DFT results

According to LDA, a sheet of 2H-MoTe2 (P63/mmc) (1 layer) has a hole mass (harmonic mean over directions) of 0.657 m_e.

At the PBE level, WMoO4 (Cm) shows a hole mass (harmonic mean over directions) of 0.491 m_e.